DFT results

With r²SCAN, we obtain for TiZn3Ga3 (R-3m) a phonon-limited basal-plane resistivity at room temperature of 14.64 μΩ-cm, a phonon resistivity ρ$_{ph}$ parallel to c at room temperature of 21.48 μΩ-cm, an electron-phonon mass enhancement parameter λ of 0.307 and a mean free path l$_e$ of conduction electrons at room temperature of 11.31 nm.
Calculations on CsTl$_2$InCl$_6$ (R3) with PBEsol yield a bulk elastic modulus of 16 GPa.